Calculated properties

Task: estimate the DFT (r2SCAN) result for the (100) surface plane of NScZr3 (Pm-3m) (remark: on the ScZr side of (100), next to Sc and Zr).
Answer: energy of H2's fragments side by side in r2SCAN -1.72 eV

Q: What does DFT (r2SCAN) give for the (10-14) surface of La2PS (R-3m) (remark: on (10−14), next to La)?
A: The energy of H2's fragments side by side in r2SCAN is 0.77 eV.